First-principles data

Ti3Cr3C2N4 [P3m1]; revPBE (remark: doubtful); net magnetic moment: 0.5 μB/atom
TiNbCo4 [F-43m]; r2SCAN meta-GGA (remark: doubtful); net magnetic moment: 0.9 μB/atom
BiFeO2S [P4mm]; r2SCAN+rVV10; net magnetic moment: 0.0 μB/atom
Cr2Al4O9 [Pbam]; r2SCAN meta-GGA; net magnetic moment: 0.4 μB/atom
IrCoNiAl3 [P3m1]; DFT (PBE); net magnetic moment: 0.2 μB/atom
NdFeO3 [Pm-3m], at 15 GPa; DFT (PBE) (remark: not the ground state); net magnetic moment: 0.6 μB/atom
NiPSe3 (nickel phosphorus triselenide) [R3], -1.5% biaxial strain in the (0001) plane; TASK; net magnetic moment: 0.0 μB/atom
MnPdPtNi [Pmmm], on the lattice of MnCoPtNi; DFT (PBE) (remark: doubtful); net magnetic moment: 1.1 μB/atom
alpha-Sr2VO4 [I4/mmm], +1.5% biaxial strain in the (110) plane; DFT (PBEsol); net magnetic moment: 0.1 μB/atom
vuorelainenite (MnV2O4); SCAN; net magnetic moment: 0.1 μB/atom; vs experiment: saturation moment per atom 0.3 μB (spinel)
Ba2LaRuO6 [R-3], at 1.5 GPa; r2SCAN meta-GGA; net magnetic moment: 0.3 μB/atom
Ni [Fm-3m]; LDA (VWN); net magnetic moment: 0.6 μB/atom; vs experiment: saturation moment per atom 0.616 μB (fcc, ground state, T = 0)
Zr4CoSi [P4/mcc]; DFT (PBE); net magnetic moment: 0.0 μB/atom
CoF2 [P42/mnm], +1.6% biaxial strain in the (001) plane; PW91+U; net magnetic moment: 1.0 μB/atom
Mn5CuSe6 [R-3]; DFT-LDA (remark: not the ground state); net magnetic moment: 1.6 μB/atom
β-FeB [Pnma], -2.4% biaxial strain in the (100) plane; DFT (PBE); net magnetic moment: 0.6 μB/atom; vs experiment: unstrained FeB (Pnma): saturation moment per atom 0.56 μB (extrapolated to 0 K)
MnFeNi6 [P4/mmm]; r2SCAN meta-GGA; net magnetic moment: 1.4 μB/atom
TiCrTe2 [P-3m1]; r2SCAN meta-GGA; net magnetic moment: 1.2 μB/atom
CuFeOTe [P4/nmm]; rev-vdW-DF2; net magnetic moment: 0.9 μB/atom
CdMnTe2 [R3m], -2.25% uniaxial strain along [11-20], other dimensions held; DFT (PBE) (remark: not the ground state); net magnetic moment: 1.2 μB/atom
Fe2CoPtNi8 [Amm2], -1.2% uniaxial strain along [001]; DFT (PBEsol); net magnetic moment: 1.0 μB/atom
Cu2FeO2F [P-3m1]; PBE+U; net magnetic moment: 0.8 μB/atom
InSbNi2O6 [R3], -2% biaxial strain in the (0001) plane; PW91+U; net magnetic moment: 0.0 μB/atom
Cs6NiCdO2 [P-6m2], -1.5% biaxial strain in the (10-10) plane; DFT (PBEsol) (remark: doubtful: the cells may be in different spin or electronic states, so their differences needn't come from the stated change); net magnetic moment: 0.0 μB/atom
Hf4Cr2CN [P-3m1]; PW91; net magnetic moment: 0.6 μB/atom
K4CuCrS4 [I222], +2% biaxial strain in the (001) plane, other dimensions held; DFT-LDA; net magnetic moment: 0.3 μB/atom
Mn2Sb (dimanganese antimonide) [P4/nmm], +2.25% shear strain between [001] and [110]; DFT-LDA (remark: not the ground state); net magnetic moment: 1.5 μB/atom; vs experiment: unstrained Mn2Sb (Cu2Sb (C38) type, P4/nmm): saturation moment per atom 0.624 μB (extrapolated to 0 K, magnetization)
Nb2Fe21C6 [Fm-3m]; DFT (PBE); net magnetic moment: 1.3 μB/atom
Cs5Mn3O6 [I-42d]; r2SCAN meta-GGA; net magnetic moment: 1.0 μB/atom
MgCu3O4 [P-43m], at 12 GPa; DFT-LDA; net magnetic moment: 0.0 μB/atom
Fe2CoPd [P4/mmm], -4.5% biaxial strain in the (001) plane; vdW-DF-cx; net magnetic moment: 1.8 μB/atom
TaTi2MoCN3 [P3m1]; HSE03; net magnetic moment: 0.2 μB/atom